Calculated properties

1. ScBiS3 in R3c, #161: r²SCAN vibrational Helmholtz free energy at 50 K 33 meV per atom, vibrational Helmholtz free energy at 100 K 29 meV per atom, vibrational Helmholtz free energy at 200 K 10 meV per atom, vibrational Helmholtz free energy at 298 K -20 meV per atom, vibrational Helmholtz free energy at 600 K -153 meV per atom, vibrational Helmholtz free energy at 1000 K -388 meV per atom
2. ordered Sn0.5Ge0.5Se2 in P-42c, #112, temperature: 600 K: r2SCAN+rVV10 frequency below which phonons contribute 50% of κL in 100 nm grains 32 cm^-1, frequency below which phonons contribute 90% of κL in 100 nm grains 86 cm^-1
3. K2S2O6 in P321, #150: r²SCAN (remark: has imaginary modes; without LO-TO splitting) highest phonon wavenumber at q = 0 (without LO–TO splitting) 1270 cm^-1
4. Pb2O(SeO4) in C2/m: r²SCAN Pb RMS displacement per axis at 298 K 0.123 Å, Se RMS displacement per axis at 298 K 0.113 Å, O RMS displacement per axis at 298 K 0.162 Å